Task: estimate the HSE06 hybrid DFT result for orthorhombic K$_{2}$Zr$_{2}$O$_{5}$ (Pnna).
Answer: calculated VBM–CBM gap 5.62 eV

Task: estimate the HSE06 hybrid DFT result for monoclinic MgCd$_{2}$WO$_{6}$ (P2$_{1}$/c).
Answer: calculated VBM–CBM gap 4.04 eV

Task: estimate the HSE06 hybrid DFT result for trigonal LaY$_{2}$As$_{3}$ (P-3m1).
Answer: calculated VBM–CBM gap 0.00 eV

Q: What does HSE06 hybrid DFT give for Ir2CrSi (I4/mmm)?
A: The calculated VBM–CBM gap is 0.00 eV.

Task: estimate the r2SCAN meta-GGA result for monoclinic V$_{2}$CrPd$_{8}$ (C2/m).
Answer: calculated VBM–CBM gap 0.00 eV

Q: What does HSE06 hybrid DFT give for triclinic C$_{19}$H$_{16}$N$_{2}$O (P-1)?
A: The calculated VBM–CBM gap is 3.61 eV.

Task: estimate the HSE06 hybrid DFT result for triclinic Na$_{3}$V(SO$_{4}$)$_{3}$ (P-1).
Answer: calculated VBM–CBM gap 2.96 eV

Q: What does HSE06 hybrid DFT give for monoclinic C$_{9}$H$_{10}$N$_{2}$O$_{4}$S (P2$_{1}$)?
A: The calculated VBM–CBM gap is 4.63 eV.

Q: What does HSE06 hybrid DFT give for CuNi2S3 (Fdd2)?
A: The calculated VBM–CBM gap is 0.00 eV.

Task: estimate the r²SCAN+rVV10 result for Ra3GaN3 (P63/m).
Answer: calculated VBM–CBM gap 0.00 eV

Q: What does HSE06 hybrid DFT give for MnSn2S4 (Imma)?
A: The calculated VBM–CBM gap is 0.00 eV.

Task: estimate the HSE06 hybrid DFT result for Sr2MgBiSb (Cmc21).
Answer: calculated VBM–CBM gap 1.30 eV

Q: What does HSE06 hybrid DFT give for monoclinic Sc$_{3}$Te$_{2}$Se (C2/m)?
A: The calculated VBM–CBM gap is 0.00 eV.

Task: estimate the HSE06 hybrid DFT result for monoclinic Li$_{3}$PoO$_{3}$(OH) (P2$_{1}$/m).
Answer: calculated VBM–CBM gap 4.77 eV

Task: estimate the HSE06 hybrid DFT result for orthorhombic Ba$_{2}$Pt(OH)$_{8}$ (Pbca).
Answer: calculated VBM–CBM gap 4.40 eV

Q: What does HSE06 hybrid DFT give for triclinic Na$_{4}$HfO$_{4}$ (P-1)?
A: The calculated VBM–CBM gap is 4.42 eV.

Q: What does HSE06 hybrid DFT give for In2V2O7 (Cm)?
A: The calculated VBM–CBM gap is 2.30 eV.

Q: What does r2SCAN meta-GGA give for Y8CAs4S3 (R-3m)?
A: The calculated VBM–CBM gap is 0.00 eV.

Q: What does HSE06 hybrid DFT give for monoclinic Sc$_{4}$CSe$_{2}$S (P2/m)?
A: The calculated VBM–CBM gap is 0.00 eV.

Q: What does r2SCAN meta-GGA give for Hf2Zr2Ti3 (C2/m)?
A: The calculated VBM–CBM gap is 0.00 eV.

Task: estimate the HSE06 hybrid DFT result for rhombohedral Cs$_{3}$Ce$_{3}$ThTe$_{8}$ (R-3m).
Answer: calculated VBM–CBM gap 2.10 eV

Task: estimate the HSE06 hybrid DFT result for monoclinic C$_{8}$H$_{6}$FKO$_{3}$ (P2$_{1}$/c).
Answer: calculated VBM–CBM gap 4.62 eV

Task: estimate the r2SCAN meta-GGA result for tetragonal Ca$_{2}$CuZn (P4/mmm).
Answer: calculated VBM–CBM gap 0.00 eV

Task: estimate the r2SCAN meta-GGA result for cubic Sc$_{2}$MgAl (Fm-3m).
Answer: calculated VBM–CBM gap 0.00 eV